DFT results

| crystal | space group | case | functional | theoretical widest gap near the Fermi level [eV] | theoretical gap between filled and empty levels [eV] |
|---|---|---|---|---|---|
| SnSb2Te4 | R-3m | Y_Sb center, 1 in every 8 substituted | revPBE0 | 1.304 | 1.304 |